BaGa$_{3}$Al in I4mm, tetragonal, (100) surface, 6.8 Å film by r2SCAN+SOC → density of states within about 0.2 eV of the Fermi level 0.551 states/eV per atom